Computed values

rock-salt ScSb [Fm-3m] by PBEsol → near-Fermi-level density of states (DOS, window half-width ≈ 0.2 eV) 0.185 states/eV per atom, avg. Fermi velocity vF 6.742 10⁵ m/s
S-phase MgCuAl2(001) slab, film thickness 3.5 Å by LDA → near-Fermi-level density of states (DOS, window half-width ≈ 0.2 eV) 0.791 states/eV per atom